When Pb(SCN)2 (C2/c) is calculated with r2SCAN+rVV10, the square root of the a-axis mean-square displacement of Pb at 298 K is 0.138 Å, the RMS atomic displacement (Pb, b axis, 298 K) is 0.146 Å, the rms displacement of Pb along c at 298 K is 0.136 Å, the square root of the a-axis mean-square displacement of C at 298 K is 0.135 Å, the RMS atomic displacement (C, b axis, 298 K) is 0.142 Å and the rms displacement of C along c at 298 K is 0.131 Å.
When Ag2FeAlO4 (P-3m1) is calculated with r2SCAN+U, the rms displacement of O along c at 298 K is 0.069 Å and the root-mean-square displacement of oxygen perpendicular to the c axis at 298 K is 0.074 Å.
We ran r2SCAN meta-GGA on CaPtSbO6 (P-31c) and found that its rms displacement of O along c at 298 K is 0.093 Å and its root-mean-square displacement of oxygen perpendicular to the c axis at 298 K is 0.083 Å.
When BiNi2BP2O10 (P21/m) is calculated with r2SCAN+U, the square root of the a-axis mean-square displacement of Bi at 298 K is 0.072 Å, the RMS atomic displacement (Bi, b axis, 298 K) is 0.084 Å, the rms displacement of Bi along c at 298 K is 0.062 Å, the square root of the a-axis mean-square displacement of Ni at 298 K is 0.075 Å, the RMS atomic displacement (Ni, b axis, 298 K) is 0.074 Å and the rms displacement of Ni along c at 298 K is 0.068 Å.